## Sc substituting for Al at the coincidence interface of Al$_3$Sc(111) with Ti-terminated TiN(111), preferred site, one antisite defect in every 0.87 nm², 1:4 surface cells coincident, 0° twist, TiN lattice strained by -3.4% and -3.4%
DFT-r2SCAN results
remark: an idealized interface, with no sites tried inside the TiN
shortest Sc-Sc distance from the antisite atom: 2.87 Å
shortest Sc-Al distance from the antisite atom: 2.89 Å
Hirshfeld magnetic moment of the Sc antisite atom: 0.00 μB
Voronoi volume of the Sc antisite atom: 17.9 Å³